First-principles data

| Crystal | Space group | System | Method | Calculated widest gap near the Fermi level [eV] | Calculated gap between filled and empty levels [eV] |
|---|---|---|---|---|---|
| trigonal MoS₃SeW | P3m1 | neutral lithium at an interstitial site, periodic cell with 24 atoms | LAK | 0.978 | 0.000 |